DFT results

Ag, (0001)-cut slab, ~14 Å thick, outermost Ag replaced by Fe; DFT (PBE) (remark: doubtful); magnetic moment per atom: 1.0 μ_B/atom
Ga2AlPAs2 [P3m1]; HSE06@PBE; calculated band gap: 1.9 eV
AlCu2GaO4 [P-3m1]; DFT (PBEsol); lattice constant a: 2.912 Å; c-axis length: 11.37 Å; density: 5.726 g/cm³; average nearest-neighbor distance ⟨dNN⟩: 1.875 Å; minimum interatomic distance: 1.848 Å
Ge2O6Ti [C2]; DFT (PBE); electron effective mass: 1.61 m0
CN3Sc4 [Pm-3m]; DFT (PBE); mean density of states in a window of roughly ±0.4 eV centred on EF: 0.248 states/eV per atom
Cd5SSe5Zn [P3m1], neutral missing cadmium atom (VCd) (site 3 of 5), 36 atoms/cell; DFT-LDA; calculated widest DOS gap near the Fermi level EF: 0.277 eV; calculated gap between the highest occupied and lowest unoccupied levels: 0.000 eV
GeHfSi3Ti [C2], (100) surface, film 4.3 angstroms in thickness; PET-OMat-S (machine-learned potential); surface energy σ: 1.3 J/m2
MoRu7 [Cmm2]; DFT (PBEsol); lattice constant a: 5.416 Å; lattice parameter b: 8.546 Å; c-axis length: 4.684 Å
F6GaSc [R-3]; PW91; electron effective mass: 1.07 m0
SnPt3S2Se6 [P3m1], P substituting for Se (site 6 of 6), 1 in 24; r²SCAN+D3(BJ); mean density of states in a window of roughly ±0.4 eV centred on EF: 0.145 states/eV per atom
ordered GeS0.5Se0.5 [Pmn21], tin incorporated on the germanium sublattice (SnGe) (next to 3 S), substitution level 1/16; rev-vdW-DF2; lattice constant a: 3.800 Å; lattice parameter b: 10.86 Å; c-axis length: 4.375 Å; doped-site bond distance d_avg, averaged over the 3 nearest neighbours: 2.676 Å; ΔV/V (per-atom volumes): 1.166 %
MoSe2Te2W [P3m1], neutral molybdenum-on-tellurium antisite (MoTe) (next to 3 Mo), 24-atom supercell, elemental reference states; DFT (PBE) (remark: doubtful: it includes the strain energy of another functional's geometry); E_form: 3.8 eV